DFT results

crystal & symmetry & system & theory & remark & electron band mass [m_e] \\
\hline
Cd4PbSe5 & Imm2 & - & DFT (LDA) & doubtful & 0.59 \\
Al5As6In & P31m & - & optB88-vdW & - & 0.12 \\
BST50 (BaSrTi2O6) & Pm & biaxial ε_∥ = +2.4%, (001) plane & DFT (PBEsol) & - & 0.65 \\
AlGaIn2O6 & P-6m2 & under uniaxial strain of +0.8% in the [0001] direction & optB88-vdW & - & 0.24 \\
F2LuO2Y & R3m & - & DFT (r2SCAN) & - & 1.36 \\
InGa3Se4 & P3m1 & -0.5% biaxial strain in the (0001) plane & PBEsol+D3 & - & 0.09 \\
Cd2Mg2S3Se & P3m1 & - & DFT (PBEsol) & - & 0.18 \\
SSe6Zn7 & Imm2 & - & DFT (PBEsol) & - & 0.10 \\
Br2GeLa2 & R-3m & - & r2SCAN+D3(BJ) & - & 0.43 \\
MgP2S6Sn & - & freestanding sheet, in-plane ε_xx = ε_yy = -0.8% & DFT (r2SCAN) & - & 0.66 \\
BeS2Zn & R-3m & - & DFT (PBE) & doubtful: the gap is so narrow that the bands may be inverted & 0.34 \\
Hf2LaO8Ta & I-4 & using the LuHf2TaO8 cell parameters & DFT (PBEsol) & doubtful & 1.80 \\
BaCaHf2O6 & P4/mmm & - & DFT (r2SCAN) & - & 0.48 \\
LaYAl2O6 & I-42m & -1.5% biaxial strain in the (001) plane & DFT (PBE) & - & 0.65 \\
Ag2BaS4Sn & I222 & biaxial ε_∥ = +0.5%, (001) plane & WC & - & 0.29 \\
HfO8SiTi2 & Pmmm & - & DFT (PBE) & - & 0.86 \\